Calculated properties

[r²SCAN-D4/SMD//B3LYP-D4] the aqueous cleavage of the Ge-O bond of Ge(OH)2F-OGe(OH)3 (a cluster model of GeO2) by HCl, 3 further explicit waters, etchant at 1 mol/L, its parts already together, associative path (remark: this method missed its lab check): Gibbs free energy of the reactant complex relative to the separated reactants at 25 °C = 4.2 kJ mol⁻¹, ΔG‡(TS1) vs. separated reactants (Ge–Cl formation, 25 °C) = 9.0 kJ mol⁻¹, ΔG of the first intermediate (adduct) vs. separated reactants at 25 °C = -3.6 kJ mol⁻¹, ΔG of TS2 vs. separated reactants (H transfer, 25 °C) = 4.3 kJ mol⁻¹, G(INT2, adduct) − G(separated reactants) at 25 °C = 6.4 kJ mol⁻¹, ΔG(TS3, Ge–O cleavage) vs. separated reactants at 25 °C = 27.6 kJ mol⁻¹